single Cr atom on suspended single-layer 1T-HfSe₂ with one V_Se in the top face / r2SCAN+rVV10 (remark: this method missed its lab check; may not be converged) / ETS (through-sheet penetration, free atom = 0) -1.08 eV / energy of the penetration transition state referenced to bulk Cr 2.67 eV / relative energy of the pass-through transition state (zero: adatom on pristine sheet) 1.10 eV
Pd adatom on free-standing single-layer hexagonal BN with a four-atom vacancy (one N plus its three nearest neighbours) and 6 O-substituted rim atoms / r2SCAN+rVV10 (remark: this method missed its lab check) / ETS (through-sheet penetration, free atom = 0) -0.76 eV / energy of the penetration transition state referenced to bulk Pd 3.68 eV / relative energy of the pass-through transition state (zero: adatom on pristine sheet) 0.53 eV